Calculations on triclinic CuMn2O12P3 [P-1] with r2SCAN+U yield a ΔE_hull of 50 meV/atom and a volumetric mass density of 3.66 g/cc.